Calculations on the reaction Ge-H* + MoO2Cl2 → Ge-Cl* + MoHO2Cl on H/Si₀.₅Ge₀.₅(100)-(2×1) (two H per dimer, one on each atom) (1.22 nm² cell, gas at 10 Pa) with transition-state theory on rev-vdW-DF2//r2SCAN+rVV10 (remark: this method missed its lab check on sticking probabilities; one random arrangement of the alloy) yield an Arrhenius activation energy Ea with the adsorbed state as initial state, T = 250 °C of 0.76 eV, a log10 of the rate constant from the adsorbed state in s⁻¹ at 250 °C of 4.9, a log10 kr (reverse reaction, kr in s⁻¹) at 250 °C of 10.5 and a decadic logarithm of the reaction probability per incident molecule at 250 °C of -9.0.

Calculations on tetrakis(dimethylamido)hafnium adsorbed on a full inhibitor layer of phenol (bound by phenol → C6H5O* + ½ H2; 2.5 per nm²), less one molecule per cell, on clean ruthenium (0001) surface (1.57 nm² cell) with transition-state theory on rev-vdW-DF2//r2SCAN+rVV10 (remark: not checked against measurements; with estimated vibrations) yield an Arrhenius activation energy for molecular desorption (250 °C) of 0.79 eV, a decadic logarithm of the molecular desorption rate constant in s⁻¹ at 150 °C of 9.6, a decadic logarithm of the molecular desorption rate constant in s⁻¹ at 250 °C of 11.4 and a decadic logarithm of the molecular desorption rate constant in s⁻¹ at 350 °C of 12.7.

Calculations on tris(tert-butoxy)(hydroxy)silane adsorbed on a full inhibitor layer of (dimethylamino)trimethylsilane (bound by SiMe3(NMe2) + H* → SiC3H9* + C2H7N; 2.8 per nm²), less one molecule per cell, on amorphous SiO₂ with 4.1 OH/nm² (1.45 nm² cell) with transition-state theory on r2SCAN+rVV10 (remark: not checked against measurements; one patch of a glass that a learned potential made; the slab has a lower form; with estimated vibrations) yield an Arrhenius activation energy for molecular desorption (250 °C) of 0.82 eV, a log10 of the pre-exponential for desorption of the adsorbed molecule without reaction, in s⁻¹, at 250 °C of 19.7, a decadic logarithm of the molecular desorption rate constant in s⁻¹ at 150 °C of 9.9, a decadic logarithm of the molecular desorption rate constant in s⁻¹ at 250 °C of 11.8 and a decadic logarithm of the molecular desorption rate constant in s⁻¹ at 350 °C of 13.0.

With transition-state theory on optB88-vdW//r2SCAN+rVV10, we obtain for TiBr4 adsorbed on a full inhibitor layer of aniline (bound by aniline → C6H6N* + ½ H2; 4.5 per nm²), less one molecule per cell, on bare (100) face of TiN (1.78 nm² cell, gas at 10 Pa) (remark: not checked against measurements; with estimated vibrations) a log10(equilibrium coverage) of the molecularly adsorbed species at 400 °C, as a fraction of sites and with reactions neglected of -8.1.